BiCa2Cl (R-3m, no. 166) by DFT-HSE06 → density ρ 4.272 g/cm^3, mean nearest-neighbour distance 3.137 Å, lattice parameter a 4.601 Å, c-axis length 20.64 Å, mean Cl-site bond distance (CN = 6) 3.225 Å
CrMgSr2O6 (I4/m, no. 87) by DFT-r2SCAN → atomic volume 11 Å³ per atom
CuLuSe2 (P3m1) by DFT-r2SCAN → density ρ 6.202 g/cm^3, mean nearest-neighbour distance 2.538 Å, lattice parameter a 4.182 Å, c-axis length 7.008 Å, mean Lu-site bond distance (CN = 4) 2.650 Å; vs measured: CuLuSe2 (trigonal, P-3): density 7.35 g/cm³ (X-ray)
AlSiP (R3m, no. 160) by AK13 → calculated energy gap 2.2 eV
K2AgSbO4 (I-4), -1% biaxial strain in the (001) plane by DFT-PBEsol (remark: doubtful) → one-third of the trace of the high-frequency dielectric tensor 3.941, n∞ (orientational average) 1.985
Ca2PtRh3 (R-3m) by DFT-HSE06 → DOS within ~0.2 eV of EF 0.472 states/eV per atom
NiAs-type SnIr by DFT-r2SCAN → DOS within ~0.2 eV of EF 0.371 states/eV per atom, ⟨vF⟩ 8.235 10⁵ m/s
MoSTe (R3m, no. 160), (0001) biaxial strain, ε = -1% by PET-OMAD-S+D3(BJ) (machine-learned potential) → elastic strain energy 3.013 meV per atom, mean in-plane stress (negative in compression) -2.370 GPa
Ga3BP4 (R3m), +2% uniaxial strain along [0001], other dimensions held by GW (G0W0 from HSE06) → calculated direct band gap 1.871 eV
Na2LiPb (F-43m) by DFT (LDA) → softest optical mode frequency at q = 0 (negative if unstable) 107.2 cm⁻¹
TiMo7 (P4/mmm) by DFT-HSE06 → atomic volume 15 Å³ per atom
AlInTiY (P4mm, no. 99) by DFT-r2SCAN (remark: not the ground state) → total magnetic moment per atom 0.3 Bohr magnetons per atom